Computed values

We ran HISS on oxygen vacancy in amorphous In–Nb–O (In:Nb = 5:1) (Fermi energy at E<sub>C</sub>, chemical potential set by ½O<sub>2</sub>) (remark: a learned potential made the glass; not checked against measurements; single trapped electrons weren't searched, and may be lower in hybrids; some of its traps are shallow in r2SCAN, and may ionise in a larger cell; at some sites another trap is over 1 eV lower) and found that its formation energy standard deviation among defect sites, charge 0 is 0.75 eV.
We ran HISS on the F dopant at the O site of amorphous Ga-Zn-O with cation ratio Ga:Zn = 1:1 (Fermi level at E<sub>c</sub>, μ referenced to ½E[F<sub>2</sub>] and ½E[O<sub>2</sub>]) (remark: a learned potential made the glass; not checked against measurements; some of its traps are shallow in r2SCAN, and may ionise in a larger cell) and found that its formation energy standard deviation among defect sites, charge -1 is 0.42 eV.
We ran HSE06 on a substitutional fluorine impurity (F_O) in amorphous In-Ga-Zn-O of composition In:Ga:Zn = 5:1:3 (Fermi level at E<sub>c</sub>, μ referenced to ½E[F<sub>2</sub>] and ½E[O<sub>2</sub>]) (remark: a learned potential made the glass; not checked against measurements; some sites trap no further electrons) and found that its formation energy standard deviation among defect sites, charge +1 is 0.36 eV.
When interstitial Cl in amorphous In-Ga-Zn-O with an In:Ga:Zn atomic ratio of 2:3:1 (Fermi energy at E<sub>C</sub>, chemical potential set by ½Cl<sub>2</sub>) is calculated with HISS (remark: a learned potential made the glass; not checked against measurements), the formation energy standard deviation among defect sites, charge -1 is 0.76 eV.